Calculations on the hydrogen-tantalum pair (H_i–Ta_Hf) in monoclinic hafnium(IV) oxide (P21/c) (charge +1, spin 1/2, about C1 symmetry, nucleus: Hf with 7 O at 2.04 to 2.24 Å, 3.53 Å from the atom with the most spin) with DFT-HSE06 (remark: hardly checked against measurements for such a metal; this charge is never the stable one; the isotropic part lacks core polarization) yield an isotropic hyperfine coupling constant of ¹⁷⁷Hf of 14.1 MHz and a ¹⁷⁷Hf dipolar HFC A_dip (A∥ = A_iso + 2A_dip) of -0.48 MHz.